formula & symmetry & theory & mixing enthalpy with respect to Fd-3m Sc2CdS4 and Fd-3m Sc2MgS4 [meV atom⁻¹] \\
\hline
Sc4MgCdS8 (scandium magnesium cadmium sulfide) & F-43m & r2SCAN meta-GGA & 1.042 \\